| compound | space group | case | functional | surface energy [J/m2] |
|---|---|---|---|---|
| Mn2WSi | Fm-3m | (331) surface, no spin | r2SCAN meta-GGA | 3.41 |
| (10-10)-oriented BBeGeLa2Si surface | P63mc | - | DFT (PBEsol) | 1.39 |
| (311)-oriented intermetallic LiCuBe4 surface | F-43m | - | r2SCAN meta-GGA | 2.11 |
| magnesium molybdenum cobalt germanide MgMo3Co4Ge4 | I-42m | (001) slab, no spin | r²SCAN+rVV10 | 2.81 |